triclinic NbSn₂S₅Se (#1) by vdW-DF3-opt2 → density of states within about 0.4 eV of the Fermi energy 0.262 states/eV per atom